DFT results

- LiSr2RuO6 (space group I4/m), (100) surface, 5.4 Å film: DFT (PBEsol) ionization potential 5.54 eV
- NH4At (space group P-43m), (110) surface, 6.2 Å film: HISS ionization potential 5.81 eV